{"compound": "rhombohedral Si2CGe", "space_group": "R3m, No. 160", "system": "(11-20) slab, slab thickness = 3.6 Å", "method": "PET-OMat-S (machine-learned potential)", "γ_surf [J/m2]": 0.81}
{"compound": "cubic ZnSb2", "space_group": "Pa-3, No. 205", "system": "(001) slab, slab thickness = 13.1 Å", "method": "PET-OMat-S (machine-learned potential)", "γ_surf [J/m2]": 0.23}
{"compound": "rhombohedral Be2Cd2HgTe5", "space_group": "R3m, No. 160", "system": "(11-20) slab, slab thickness = 6.4 Å", "method": "PBE+D3(BJ)", "remark": "doubtful: it includes the strain energy of another functional's geometry", "γ_surf [J/m2]": 0.41}
{"compound": "orthorhombic Ni2GaBi", "space_group": "Pmn21, No. 31", "system": "(100) slab, slab thickness = 6.1 Å", "method": "vdW-DF-C09", "remark": "doubtful: it includes the strain energy of another functional's geometry", "γ_surf [J/m2]": 1.48}
{"compound": "rhombohedral CoNi", "space_group": "R-3m, No. 166", "system": "(11-20) slab, slab thickness = 4.9 Å", "method": "r2SCAN+rVV10", "remark": "doubtful: it includes the strain energy of another functional's geometry", "γ_surf [J/m2]": 2.81}
{"compound": "CsCl-type IrGa", "space_group": "Pm-3m", "system": "(110) surface, 6.5 Å film", "method": "PET-OMat-S (machine-learned potential)", "γ_surf [J/m2]": 1.19}
{"compound": "trigonal Cu2InGaO4", "space_group": "P-3m1, No. 164", "system": "(10-10) slab, slab thickness = 10.9 Å", "method": "PBE", "remark": "doubtful: it includes the strain energy of another functional's geometry", "γ_surf [J/m2]": 0.61}
{"compound": "LuRuS2", "space_group": "R-3m", "system": "(11-20) surface, 7.7 Å film", "method": "PET-OMat-S (machine-learned potential)", "γ_surf [J/m2]": 0.64}
{"compound": "MgCdZn2O4", "space_group": "P3m1", "system": "(11-20) surface, 6.6 Å film", "method": "PBEsol", "γ_surf [J/m2]": 0.96}
{"compound": "Rh", "space_group": "Fm-3m", "system": "(311) surface, 4.6 Å film", "method": "BLYP", "γ_surf [J/m2]": 1.86}
{"compound": "monoclinic Zn2Al5", "space_group": "C2/m, No. 12", "system": "(100) slab, slab thickness = 4.7 Å", "method": "PBE", "γ_surf [J/m2]": 0.80}
{"compound": "orthorhombic Ga3As2Sb", "space_group": "Imm2, No. 44", "system": "(100) slab, slab thickness = 4.1 Å", "method": "PBE", "remark": "doubtful: it includes the strain energy of another functional's geometry", "γ_surf [J/m2]": 0.41}
{"compound": "In5GaN6", "space_group": "P31m", "system": "(10-10) surface, 5.2 Å film", "method": "r2SCAN+D3(BJ)", "remark": "doubtful: it includes the strain energy of another functional's geometry", "γ_surf [J/m2]": 1.80}
{"compound": "hexagonal InAlO3", "space_group": "P63/mmc, No. 194", "system": "(10-10) slab, slab thickness = 5.6 Å", "method": "PET-MAD-S 1.6+D3(BJ) (machine-learned potential)", "γ_surf [J/m2]": 1.22}
{"compound": "monoclinic Ti2SiGe", "space_group": "P21/m, No. 11", "system": "(010) slab, slab thickness = 3.6 Å", "method": "PET-MAD-S 1.6 (machine-learned potential)", "γ_surf [J/m2]": 1.75}
{"compound": "Ge2STe", "space_group": "Cm", "system": "(010) surface, 8.1 Å film", "method": "r2SCAN", "remark": "doubtful: it includes the strain energy of another functional's geometry", "γ_surf [J/m2]": 0.22}